Within r²SCAN+rVV10, Gd3O7Ru(1 0 1) (Cmcm, orthorhombic) (remark: the crystal distorts in a learned potential) is found to have an electron affinity χ from a semilocal functional of 5.08 eV and a semilocal ionization energy of 5.97 eV.

AlCs2GaTe4(0 0 1) (C2/c, monoclinic) was studied in r²SCAN+rVV10, where its electron affinity χ from a semilocal functional equals 2.52 eV and its semilocal ionization energy equals 4.45 eV.

The (110) surface of CuAlF6 (C2/m) was studied in r²SCAN+rVV10, where its electron affinity χ from a semilocal functional equals 9.13 eV and its semilocal ionization energy equals 10.51 eV.

Within r²SCAN+rVV10, K4Mg3Rb2Se6Si3Te6(0 1 0) (C2, monoclinic) (remark: from the mean of two faces 0.7 eV apart; about 0.4 eV less on a face of like energy) is found to have an electron affinity χ from a semilocal functional of 2.46 eV and a semilocal ionization energy of 4.74 eV.

Within r²SCAN+rVV10, the (010) surface of ZnInGa2As3Te (Pc) is found to have an electron affinity χ from a semilocal functional of 4.23 eV and a semilocal ionization energy of 5.00 eV.

Within r²SCAN+rVV10, Bi5LaO9(0 1 0) (Cm, monoclinic) (remark: a learned potential puts a cut that couldn't be used 0.21 J/m² lower; the crystal distorts in a learned potential) is found to have an electron affinity χ from a semilocal functional of 3.12 eV and a semilocal ionization energy of 4.62 eV.

Within r²SCAN+U, Mo2O9Ra3(0 1 0) (Cm, monoclinic) (remark: a learned potential puts a cut that couldn't be used 0.25 J/m² lower) is found to have an electron affinity χ from a semilocal functional of 2.86 eV and a semilocal ionization energy of 5.58 eV.

Within r²SCAN+rVV10, vanadium(V) oxide(0 0 1) (P4/n, tetragonal) is found to have an electron affinity χ from a semilocal functional of 7.01 eV and a semilocal ionization energy of 8.59 eV. Measurements on V2O5 (Pmmn) find an electron affinity of 6.46 eV.

Within r²SCAN+rVV10, Ge2HoNaTe4(0 0 1) (P21/m, monoclinic) (remark: 4f levels left out) is found to have an electron affinity χ from a semilocal functional of 4.28 eV and a semilocal ionization energy of 5.22 eV.

Within r²SCAN+rVV10, Cd5ClHOS5Zn(0 0 1) (Pm, monoclinic) is found to have an electron affinity χ from a semilocal functional of 5.44 eV and a semilocal ionization energy of 7.21 eV.

Within r²SCAN+rVV10, MgNa2O12P2STi(0 1 0) (Cc, monoclinic) is found to have an electron affinity χ from a semilocal functional of 4.58 eV and a semilocal ionization energy of 7.15 eV.

Within r²SCAN+rVV10, SSe3Si2(1 0 0) (P21, monoclinic) is found to have an electron affinity χ from a semilocal functional of 3.43 eV and a semilocal ionization energy of 6.23 eV.

AsSSi(0 1 0) (P2221, orthorhombic) was studied in r²SCAN+rVV10, where its electron affinity χ from a semilocal functional equals 3.65 eV and its semilocal ionization energy equals 5.92 eV.

Within r²SCAN+rVV10, N2RaTi(0 1 0) (Cmce, orthorhombic) (remark: the crystal distorts in a learned potential) is found to have an electron affinity χ from a semilocal functional of -0.14 eV and a semilocal ionization energy of 1.75 eV.

Within r²SCAN+rVV10, the (010) surface of AuSeO3 (P-1) is found to have an electron affinity χ from a semilocal functional of 4.93 eV and a semilocal ionization energy of 6.20 eV.

The (110) surface of Lu2TiO5 (Cmcm) was studied in r²SCAN+rVV10 (remark: about 0.3 eV more on a face of like energy), where its electron affinity χ from a semilocal functional equals 2.66 eV and its semilocal ionization energy equals 6.02 eV.

NbO5V(1 0 0) (Pnma, orthorhombic) was studied in r²SCAN+rVV10, where its electron affinity χ from a semilocal functional equals 6.35 eV and its semilocal ionization energy equals 8.68 eV.

La4Nd2O9(2 0 -1) (C2/m, monoclinic) was studied in r²SCAN (remark: 4f levels left out), where its electron affinity χ from a semilocal functional equals 1.90 eV and its semilocal ionization energy equals 5.73 eV.

Within r²SCAN+rVV10, sodium hexachlorohafnate(0001) (R-3, rhombohedral) is found to have an electron affinity χ from a semilocal functional of 3.68 eV and a semilocal ionization energy of 8.23 eV.

Within r²SCAN+rVV10, HInO5Se(0 0 1) (P21/c, monoclinic) is found to have an electron affinity χ from a semilocal functional of 5.10 eV and a semilocal ionization energy of 8.37 eV.

Within r²SCAN+rVV10, AlBa3FHNO3(0 1 0) (P212121, orthorhombic) is found to have an electron affinity χ from a semilocal functional of -1.03 eV and a semilocal ionization energy of 3.03 eV.

Within r²SCAN+rVV10, Ba3ClF5Hf2K2O5(1 0 0) (P4mm, tetragonal) (remark: from the mean of two faces 0.6 eV apart; a learned potential puts a cut that couldn't be used 0.48 J/m² lower) is found to have an electron affinity χ from a semilocal functional of 1.03 eV and a semilocal ionization energy of 4.74 eV.

The (100) surface of AgGa11O12F12 (C2) was studied in r²SCAN+rVV10 (remark: a learned potential puts a cut that couldn't be used 0.12 J/m² lower), where its electron affinity χ from a semilocal functional equals 6.84 eV and its semilocal ionization energy equals 8.15 eV.

Within r²SCAN+rVV10, wurtzite cadmium telluride(10-10) is found to have an electron affinity χ from a semilocal functional of 4.32 eV and a semilocal ionization energy of 5.54 eV. Measurements on CdTe (F-43m) find an ionisation energy of 5.72 eV. Measurements on CdTe (zinc blende, F-43m) find an electron affinity of 4.28 eV (300 K).